When Y3Li4Ge4 in Immm is calculated with r²SCAN, the electronic DOS in a window of about ±0.4 eV centered on the Fermi energy is 0.224 states/eV per atom.
When ZrB12 in Fm-3m (+2% biaxial strain in the (001) plane, other dimensions held) is calculated with PBEsol, the electronic DOS in a window of about ±0.4 eV centered on the Fermi energy is 0.104 states/eV per atom, the strain energy is 10.97 meV per atom and the ⟨σ$_{∥}$⟩ (tension positive) is 10.98 GPa.
We ran r²SCAN+rVV10 on the Rh-Au-Mg compound Rh$_{4}$AuMg$_{3}$ in I4$_{1}$/amd (pressure: 10 GPa) and found that its electronic DOS in a window of about ±0.4 eV centered on the Fermi energy is 0.750 states/eV per atom.
When Ti$_{3}$ZrS$_{3}$Se$_{5}$ in Cm (pressure: 4 GPa) is calculated with r²SCAN+D3(BJ) (remark: doubtful: the average over energy may be far from the value at the Fermi level itself, and can even change the other way), the electronic DOS in a window of about ±0.4 eV centered on the Fermi energy is 0.242 states/eV per atom.